Computed values

* Ge/Si0.65625Ge0.34375 on Si0.75Ge0.25(001): HSE06 + SOC conduction band discontinuity ΔEc (positive if higher in Si0.65625Ge0.34375) -0.275 eV, valence band discontinuity ΔEv (positive if higher in Ge) 0.687 eV, calculated energy gap of Ge 0.583 eV, calculated energy gap of Si0.65625Ge0.34375 0.996 eV
* GaSb/AlGaSb (Al fraction 0.625) heterojunction grown on GaSb(001): HSE06 + SOC conduction band discontinuity ΔEc (positive if higher in Al0.625Ga0.375Sb) 0.436 eV, valence band discontinuity ΔEv (positive if higher in GaSb) 0.277 eV, calculated energy gap of GaSb 0.589 eV, calculated energy gap of Al0.625Ga0.375Sb 1.30 eV